{"formula": "L12 Cu3Ag", "sg": "Pm-3m", "case": "ε_biax = -1% in the (001) plane", "xc": "AM05", "remark": "doubtful", "mean Fermi velocity [10⁵ m/s]": 8.730}
{"formula": "GaAl3", "sg": "Cmmm", "xc": "DFT-r2SCAN", "remark": "doubtful", "mean Fermi velocity [10⁵ m/s]": 11.94}